compound; symmetry; theory; result
C8H12Ag2FeN4O2S2; P21/c; r2SCAN+rVV10; "mean Bader charge (Ag) 0.45 e; mean Bader charge (Fe) 1.45 e; mean Bader charge (C) 0.29 e; mean Bader charge (O) -1.28 e; mean Bader charge (N) -1.41 e; mean Bader charge (H) 0.10 e"
As1 Br1 Ra2; R3̄m; r2SCAN+rVV10 shifted to the HSE06 gap; "refractive index at long wavelengths 2.36; electronic permittivity 5.55; refractive index at 589 nm 2.78; birefringence at long wavelengths 0.032; birefringence at 589 nm 0.178; onset of direct absorption at 1 per μm 1.86 eV"